Compound, Symmetry, Theory, ΔHf [eV/atom]
tetragonal Cr1 O6 Os1 Sr2, P4/nnc, r²SCAN+U, -2.47
monoclinic Ba2 Cl4 K2 S1, P2₁/c, r2SCAN, -2.49
AgAlTi2O6, C2/m, r2SCAN, -2.81
YZr2Te3, P-6m2, r²SCAN+rVV10, -1.21
LiCaGe3, P-3m1, PBEsol, -0.40
monoclinic Ba1 Ga5 Si3, Cm, r2SCAN, -0.21
Cr2(OH)3Cl3, Fdd2, r²SCAN+U, -1.47
BaCaPd2O5, P21212, r2SCAN, -1.71
monoclinic Al1 B1 Ga1 N3, P2₁, r2SCAN, -1.01
monoclinic Sb1 Se7 Sn4, Cm, rev-vdW-DF2, -0.35
tetragonal Ag2 Mg1 O2, P4₁2₁2, r²SCAN+rVV10, -1.25
monoclinic In3 Lu2 P5, P2/m, r²SCAN+rVV10, -0.79
Zn2TiO3, P-6m2, r²SCAN+U, -1.97
monoclinic Hf3 N1, P2₁/m, r2SCAN, -1.01
orthorhombic F4 O4 Os1 Sc1 Tl4, Cmmm, r²SCAN+rVV10, -2.02
cubic Cu1 O3 V1, Im-3, r2SCAN, -1.84
Hf3WN6, Pcca, r2SCAN, -1.46
tetragonal In1 N1 Zr1, P4/nmm, r2SCAN, -1.27
monoclinic Hf1 In2 Mo4 S14 Ti2, P2₁, r2SCAN, -1.11
monoclinic Se4 Si1 Zr1, P2/m, r²SCAN+rVV10, -1.01
tetragonal Ho1 Ni1 Pb5, I4/mcm, r2SCAN, -0.11
ZnSn2SiO5, P21/c, r²SCAN+rVV10, -2.00
monoclinic Au2 F3 Ta1, Cm, r2SCAN, -1.88
Ag5SbPON, P1, r²SCAN+rVV10, -0.36